{"formula": "RbV₂HS₂", "sg": "P4/mmm", "case": "transition: Néel", "xc": "r2SCAN linear response, mean field", "Néel temperature in the mean-field approximation (linear response) [K]": 1640}
{"formula": "HgAl₂CrF₈", "sg": "Cmmm", "case": "transition: Néel", "xc": "r2SCAN linear response, mean field", "Néel temperature in the mean-field approximation (linear response) [K]": 381}
{"formula": "La₂FeAlO₆", "sg": "P2₁/c", "case": "transition: Néel", "xc": "r2SCAN linear response, mean field", "Néel temperature in the mean-field approximation (linear response) [K]": 700}
{"formula": "Rb2NiPtF6", "sg": "P4/mmm", "xc": "r2SCAN linear response, mean field", "Néel temperature in the mean-field approximation (linear response) [K]": 726}
{"formula": "PdTiF₆", "sg": "R3̄", "case": "transition: Néel", "xc": "r2SCAN linear response, mean field", "Néel temperature in the mean-field approximation (linear response) [K]": 32}
{"formula": "Fe₃O₂F₅", "sg": "C2", "case": "transition: Néel", "xc": "r2SCAN linear response, mean field", "Néel temperature in the mean-field approximation (linear response) [K]": 1017}
{"formula": "K2CoPtF6", "sg": "P4/m", "xc": "r2SCAN linear response, mean field", "Néel temperature in the mean-field approximation (linear response) [K]": 615}
{"formula": "Ba₃TiTc₂O₉", "sg": "P4/mmm", "xc": "r2SCAN linear response, mean field", "Néel temperature in the mean-field approximation (linear response) [K]": 1145}
{"formula": "KPdF₃", "sg": "Pnma", "case": "transition: Néel", "xc": "r2SCAN linear response, mean field", "Néel temperature in the mean-field approximation (linear response) [K]": 961}
{"formula": "BaCoMnOS2", "sg": "P21/m", "case": "transition: Néel", "xc": "r2SCAN linear response, mean field", "Néel temperature in the mean-field approximation (linear response) [K]": 742}
{"formula": "MgVHO₂", "sg": "P4/mmm", "xc": "r2SCAN linear response, mean field", "Néel temperature in the mean-field approximation (linear response) [K]": 868}
{"formula": "Ca₂CrOsO₆", "sg": "P2₁/m", "xc": "r2SCAN linear response, mean field", "Néel temperature in the mean-field approximation (linear response) [K]": 500}
{"formula": "Li2FeTiO4", "sg": "Cm", "xc": "r2SCAN linear response, mean field", "Néel temperature in the mean-field approximation (linear response) [K]": 390}
{"formula": "Ni4FeO5", "sg": "C2/m", "xc": "r2SCAN linear response, mean field", "Néel temperature in the mean-field approximation (linear response) [K]": 565}
{"formula": "BaFe2O4", "sg": "Cmc21", "xc": "r2SCAN linear response, mean field", "Néel temperature in the mean-field approximation (linear response) [K]": 1562}
{"formula": "Ac₂NiPdO₆", "sg": "R3̄", "case": "transition: Néel", "xc": "r2SCAN linear response, mean field", "Néel temperature in the mean-field approximation (linear response) [K]": 182}
{"formula": "potassium hexachloromolybdate(IV) (K₂MoCl₆)", "sg": "C2/m", "xc": "r2SCAN linear response, mean field", "Néel temperature in the mean-field approximation (linear response) [K]": 33}
{"formula": "Fe₃NiAs₄", "sg": "P2₁/m", "case": "transition: Néel", "xc": "r2SCAN linear response", "Néel temperature in the mean-field approximation (linear response) [K]": 1197, "linear-response Curie–Weiss temperature ΘCW [K]": -676}
{"formula": "CaFeSi", "sg": "P4/nmm", "case": "transition: Néel", "xc": "r2SCAN linear response, mean field", "Néel temperature in the mean-field approximation (linear response) [K]": 512}
{"formula": "Ba122 (BaFe₂As₂)", "sg": "I4/mmm", "xc": "r2SCAN linear response, mean field", "Néel temperature in the mean-field approximation (linear response) [K]": 438}
{"formula": "(H₃O)CoBr₃", "sg": "R3c", "case": "transition: Néel", "xc": "r2SCAN linear response, mean field", "Néel temperature in the mean-field approximation (linear response) [K]": 317}
{"formula": "NdCrOS", "sg": "R-3m", "case": "transition: Néel", "xc": "r2SCAN linear response", "Néel temperature in the mean-field approximation (linear response) [K]": 1180, "linear-response Curie–Weiss temperature ΘCW [K]": -2424}
{"formula": "Cs3Mn4Fe2Sb6", "sg": "C2/m", "case": "transition: Néel", "xc": "PBE linear response, mean field", "Néel temperature in the mean-field approximation (linear response) [K]": 742}
{"formula": "KCoO₂", "sg": "I4̄2d", "case": "transition: Néel", "xc": "PBE+U linear response, mean field", "Néel temperature in the mean-field approximation (linear response) [K]": 1086}
{"formula": "cobalt trifluoride (CoF₃)", "sg": "C2/c", "case": "transition: Néel", "xc": "r2SCAN linear response", "Néel temperature in the mean-field approximation (linear response) [K]": 471}
{"formula": "Mn3Se2S", "sg": "Cmcm", "case": "transition: Néel", "xc": "r2SCAN linear response, mean field", "Néel temperature in the mean-field approximation (linear response) [K]": 657}
{"formula": "Rb₂CuFeCl₆", "sg": "Fm3̄m", "case": "transition: Néel", "xc": "r2SCAN linear response", "Néel temperature in the mean-field approximation (linear response) [K]": 90, "linear-response Curie–Weiss temperature ΘCW [K]": -260, "magnon bandwidth from linear-response theory [meV]": 25, "spin-wave speed c from linear-response exchange parameters [km/s]": 18.3}
{"formula": "perovskite potassium cobalt fluoride", "case": "transition: Néel", "xc": "r2SCAN linear response", "Néel temperature in the mean-field approximation (linear response) [K]": 293, "magnon bandwidth from linear-response theory [meV]": 53}
{"formula": "Th₂MnAs₂O₂", "sg": "P4̄m2", "xc": "r2SCAN linear response, mean field", "Néel temperature in the mean-field approximation (linear response) [K]": 431}
{"formula": "LuMn₂B₂", "sg": "I4/mmm", "case": "transition: Néel", "xc": "PBE linear response, mean field", "Néel temperature in the mean-field approximation (linear response) [K]": 1016}
{"formula": "Pb2CrOsO6", "sg": "P4/mmm", "xc": "r2SCAN linear response, mean field", "Néel temperature in the mean-field approximation (linear response) [K]": 865}
{"formula": "BaSrNi₂O₄", "sg": "C2/m", "case": "transition: Néel", "xc": "r2SCAN linear response, mean field", "Néel temperature in the mean-field approximation (linear response) [K]": 821}